First-principles data

compound, symmetry, method, result
AgCrS4Ti, "I2_12_12_1, No. 24", r2SCAN meta-GGA, average phonon frequency 216 cm^-1; Debye temperature from the first moment of the phonon density of states 415 K; maximum phonon gap 12 cm^-1; zero-point energy 40.3 meV atom⁻¹; isochoric specific heat capacity (298 K) 0.468 J/(g K)
BeCdO2, "Pna2_1, No. 33", r2SCAN meta-GGA, average frequency weighted by the Cd partial VDOS 128 cm^-1; average frequency weighted by the Be partial VDOS 630 cm^-1; average frequency weighted by the O partial VDOS 463 cm^-1
Hf2N2S, "P-3m1, No. 164", r2SCAN meta-GGA, average frequency weighted by the Hf partial VDOS 152 cm^-1; average frequency weighted by the N partial VDOS 565 cm^-1; average frequency weighted by the S partial VDOS 232 cm^-1
CH2HgN5, P21/c, r2SCAN+rVV10, average frequency weighted by the Hg partial VDOS 80 cm^-1; average frequency weighted by the C partial VDOS 971 cm^-1; average frequency weighted by the N partial VDOS 695 cm^-1; average frequency weighted by the H partial VDOS 1720 cm^-1
CoO8Se2Sr, "R-3, No. 148", r2SCAN+U, average frequency weighted by the Sr partial VDOS 87 cm^-1; average frequency weighted by the Co partial VDOS 199 cm^-1; average frequency weighted by the Se partial VDOS 338 cm^-1; average frequency weighted by the O partial VDOS 447 cm^-1
SeTeW, "C2/m, No. 12", r2SCAN+rVV10, average frequency weighted by the W partial VDOS 155 cm^-1; average frequency weighted by the Te partial VDOS 128 cm^-1; average frequency weighted by the Se partial VDOS 189 cm^-1
F9SbSn3, "Pbcm, No. 57", r2SCAN meta-GGA, average frequency weighted by the Sn partial VDOS 117 cm^-1; average frequency weighted by the Sb partial VDOS 155 cm^-1; average frequency weighted by the F partial VDOS 238 cm^-1
Bi2In4S9, "P2_1/m, No. 11", r2SCAN+rVV10, average frequency weighted by the Bi partial VDOS 75 cm^-1; average frequency weighted by the In partial VDOS 116 cm^-1; average frequency weighted by the S partial VDOS 233 cm^-1
C4Co3O12Sr, "R3, No. 146", r2SCAN+U, average frequency weighted by the Sr partial VDOS 142 cm^-1; average frequency weighted by the Co partial VDOS 196 cm^-1; average frequency weighted by the C partial VDOS 1008 cm^-1; average frequency weighted by the O partial VDOS 518 cm^-1
cubic spinel zinc indate, -, r2SCAN meta-GGA, average frequency weighted by the Zn partial VDOS 168 cm^-1; average frequency weighted by the In partial VDOS 180 cm^-1; average frequency weighted by the O partial VDOS 429 cm^-1
PdAlCrO6, P42nm, r2SCAN meta-GGA, average frequency weighted by the Pd partial VDOS 275 cm^-1; average frequency weighted by the Al partial VDOS 393 cm^-1; average frequency weighted by the Cr partial VDOS 318 cm^-1; average frequency weighted by the O partial VDOS 499 cm^-1
germanium triphosphide (GeP3), "R-3m, No. 166", r2SCAN+rVV10, average frequency weighted by the Ge partial VDOS 148 cm^-1; average frequency weighted by the P partial VDOS 281 cm^-1
Mn3O8Zn2, "P6_3mc, No. 186", r2SCAN+U, average frequency weighted by the Zn partial VDOS 186 cm^-1; average frequency weighted by the Mn partial VDOS 343 cm^-1; average frequency weighted by the O partial VDOS 484 cm^-1
copper nitrate (Cu(NO3)2), "Pmn2_1, No. 31", r2SCAN meta-GGA, average frequency weighted by the Cu partial VDOS 191 cm^-1; average frequency weighted by the N partial VDOS 930 cm^-1; average frequency weighted by the O partial VDOS 495 cm^-1
Sr5As2P6, C2/m, r2SCAN+rVV10, average frequency weighted by the Sr partial VDOS 115 cm^-1; average frequency weighted by the As partial VDOS 145 cm^-1; average frequency weighted by the P partial VDOS 269 cm^-1
MgPS2Se, "C2/m, No. 12", r2SCAN+rVV10, average frequency weighted by the Mg partial VDOS 224 cm^-1; average frequency weighted by the P partial VDOS 409 cm^-1; average frequency weighted by the Se partial VDOS 146 cm^-1; average frequency weighted by the S partial VDOS 250 cm^-1